{"compound": "Al2NP", "space_group": "P-6m2", "method": "PET-MAD-S 1.6+D3(BJ) (machine-learned potential)", "lowest zone-centre optic mode frequency (negative when imaginary) [cm⁻¹]": -318.6}
{"compound": "HfZr2TiSe8", "space_group": "P-4m2", "method": "MACE-MPA-0 (machine-learned potential)", "lowest zone-centre optic mode frequency (negative when imaginary) [cm⁻¹]": -62.12}
{"compound": "HfSSe", "space_group": "P3m1", "system": "-4.5% axial strain along [0001] at fixed cross-section", "method": "MACE-MPA-0+D3(BJ) (machine-learned potential)", "lowest zone-centre optic mode frequency (negative when imaginary) [cm⁻¹]": 133.5}
{"compound": "ScCrH2", "space_group": "Pmmm", "method": "PBEsol", "lowest zone-centre optic mode frequency (negative when imaginary) [cm⁻¹]": 166.2}
{"compound": "antiperovskite Na3OCl", "system": "-2% biaxial strain parallel to (001)", "method": "r2SCAN", "lowest zone-centre optic mode frequency (negative when imaginary) [cm⁻¹]": 82.49, "average electronic part of the relative permittivity": 2.659, "long-wavelength refractive index n_∞ averaged over polarisation directions": 1.631, "double refraction (n_e − n_o)": 0.006}
{"compound": "ordered CdS0.5Te0.5", "space_group": "P-4m2", "method": "LDA", "lowest zone-centre optic mode frequency (negative when imaginary) [cm⁻¹]": 40.62}
{"compound": "CdI2-type SnSe2", "system": "+2% axial strain in the [1-100] direction", "method": "rev-vdW-DF2", "lowest zone-centre optic mode frequency (negative when imaginary) [cm⁻¹]": 121.2}
{"compound": "Sc3InN4", "space_group": "R-3m", "method": "PBEsol", "lowest zone-centre optic mode frequency (negative when imaginary) [cm⁻¹]": 109.3, "average electronic part of the relative permittivity": 10.05, "long-wavelength refractive index n_∞ averaged over polarisation directions": 3.171}
{"compound": "Cd8Se2Te3S3", "space_group": "Pm", "method": "MACE-MPA-0 (machine-learned potential)", "lowest zone-centre optic mode frequency (negative when imaginary) [cm⁻¹]": 26.96}
{"compound": "Ca2ScTaO6", "space_group": "Pmm2", "method": "MACE-MPA-0 (machine-learned potential)", "lowest zone-centre optic mode frequency (negative when imaginary) [cm⁻¹]": 66.99}
{"compound": "ordered Sc0.5In0.5N", "space_group": "R-3m", "method": "PBE", "lowest zone-centre optic mode frequency (negative when imaginary) [cm⁻¹]": 123.7, "average electronic part of the relative permittivity": 9.253, "long-wavelength refractive index n_∞ averaged over polarisation directions": 3.042}
{"compound": "ordered LiIn0.5Al0.5", "space_group": "Fm-3m", "method": "PBEsol", "lowest zone-centre optic mode frequency (negative when imaginary) [cm⁻¹]": 143.2}
{"compound": "alpha-Ti", "space_group": "P63/mmc", "system": "+1.8% shear strain between [0001] and [1-100]", "method": "GFN1-xTB (tight binding)", "lowest zone-centre optic mode frequency (negative when imaginary) [cm⁻¹]": 151.5}
{"compound": "KZnP", "space_group": "P6_3/mmc", "system": "-1% biaxial strain parallel to (0001)", "method": "r2SCAN", "lowest zone-centre optic mode frequency (negative when imaginary) [cm⁻¹]": 59.66}
{"compound": "1T-HfSe2", "space_group": "P-3m1", "system": "-1% uniaxial strain along [11-20]", "method": "rev-vdW-DF2", "lowest zone-centre optic mode frequency (negative when imaginary) [cm⁻¹]": 98.21}
{"compound": "TiC", "space_group": "P3m1", "method": "PET-OMat-S (machine-learned potential)", "lowest zone-centre optic mode frequency (negative when imaginary) [cm⁻¹]": -210.2}
{"compound": "NaAuTe", "space_group": "P6_3/mmc", "system": "-0.5% axial strain in the [0001] direction", "method": "vdW-DF", "lowest zone-centre optic mode frequency (negative when imaginary) [cm⁻¹]": -44.38}
{"compound": "MoSSe", "system": "atomically thin sheet, strained +4.8% along both in-plane axes", "method": "GFN1-xTB (tight binding)", "lowest zone-centre optic mode frequency (negative when imaginary) [cm⁻¹]": 88.58}
{"compound": "cuprite (Cu2O)", "system": "-1.2% biaxial strain parallel to (111)", "method": "PBE", "lowest zone-centre optic mode frequency (negative when imaginary) [cm⁻¹]": 67.88}
{"compound": "Ni2GeTi", "space_group": "Pmmn", "method": "PBEsol", "lowest zone-centre optic mode frequency (negative when imaginary) [cm⁻¹]": 96.28}
{"compound": "cubic InN", "system": "+1% axial strain in the [111] direction", "method": "GFN1-xTB (tight binding)", "lowest zone-centre optic mode frequency (negative when imaginary) [cm⁻¹]": 421.6}
{"compound": "Ti2MoRu3Si3", "space_group": "Amm2", "method": "PET-OMAD-S (machine-learned potential)", "lowest zone-centre optic mode frequency (negative when imaginary) [cm⁻¹]": 97.71}
{"compound": "BiSbTe3", "system": "sheet", "method": "MACE-MPA-0+D3(BJ) (machine-learned potential)", "lowest zone-centre optic mode frequency (negative when imaginary) [cm⁻¹]": 43.75}
{"compound": "Cd2P2O7", "space_group": "C2/m", "method": "PBE", "lowest zone-centre optic mode frequency (negative when imaginary) [cm⁻¹]": 65.71}
{"compound": "La3LuO6", "space_group": "Cm", "method": "MACE-MPA-0 (machine-learned potential)", "lowest zone-centre optic mode frequency (negative when imaginary) [cm⁻¹]": 61.18}
{"compound": "rock salt NbC", "space_group": "Fm-3m", "system": "-1.5% biaxial strain parallel to (111)", "method": "MACE-MPA-0 (machine-learned potential)", "lowest zone-centre optic mode frequency (negative when imaginary) [cm⁻¹]": 448.2}
{"compound": "SnGeSeTe", "space_group": "R3m", "method": "rVV10", "lowest zone-centre optic mode frequency (negative when imaginary) [cm⁻¹]": 57.83}
{"compound": "WS2", "system": "atomically thin sheet, strained -1% along both in-plane axes", "method": "SevenNet-0+D3(BJ) (machine-learned potential)", "lowest zone-centre optic mode frequency (negative when imaginary) [cm⁻¹]": 217.1}
{"compound": "Pb2ZrTiO6", "space_group": "P4/mmm", "method": "PBE", "lowest zone-centre optic mode frequency (negative when imaginary) [cm⁻¹]": -238.3}
{"compound": "2H-LiNbS2", "system": "-2.4% axial strain in the [11-20] direction", "method": "PBEsol", "lowest zone-centre optic mode frequency (negative when imaginary) [cm⁻¹]": 61.26}
{"compound": "L21 NbRu2Al", "method": "PBE", "lowest zone-centre optic mode frequency (negative when imaginary) [cm⁻¹]": 194.4}
{"compound": "Nb5C6", "space_group": "P6_3/mcm", "method": "SevenNet-l3i5 (machine-learned potential)", "lowest zone-centre optic mode frequency (negative when imaginary) [cm⁻¹]": 118.8}